{"compound": "TaVC₂", "space_group": "P6₃mc", "method": "PET-MAD-S 1.6 (machine-learned potential)", "remark": "without LO-TO splitting", "highest zone-center phonon [cm-1]": 702}
{"compound": "HgCdSTe", "space_group": "R3m", "system": "under an applied pressure of 2 GPa", "method": "RPBE", "volume [Å³/atom]": 31.1}
{"compound": "YSc₂Ga₃N₆", "space_group": "C2", "system": "+1.5% biaxial strain parallel to (010), zero out-of-plane strain", "method": "DFT (PBEsol)", "hole mass (harmonic mean over directions) [m_e]": 0.398, "energy relative to the unstrained cell [meV/atom]": 6.825, "mean in-plane stress, positive in tension [GPa]": 6.691}
{"compound": "post-perovskite calcium iridate", "system": "(001) plane strained biaxially by +0.8%", "method": "SevenNet-l3i5 (machine-learned potential)", "energy relative to the unstrained cell [meV/atom]": 1.406, "mean in-plane stress, positive in tension [GPa]": 2.376}